* Si(100)-(2×1):F with one F per dimer Si atom, one impact of a neutral 15 eV Ar atom, incident along the normal, aimed at a point 0.1 Å from the middle of the widest gap between the top atoms, on a line that passes 1.89 Å from Si 1.2 Å below the top and 0.15 Å from Si 2.5 Å below the top, slab at 0 K, depths below the host's highest atom, negative above it: r2SCAN molecular dynamics (remark: one trajectory, not a mean) kinetic energy of the projectile (at 1.3 fs) 15.03 eV, kinetic energy of the projectile (at 8.9 fs) 15.02 eV, kinetic energy of the projectile (at 16.6 fs) 14.95 eV, kinetic energy of the projectile (at 24.2 fs) 14.86 eV, kinetic energy of the projectile (at 31.9 fs) 14.37 eV, kinetic energy of the projectile (at 39.9 fs) 12.26 eV